Calculated properties

tetragonal potassium lithium sulfide KLiS [P4/nmm], (100) slab, t$_{film}$ = 12.8 Å / PBEsol / electron affinity 1.56 eV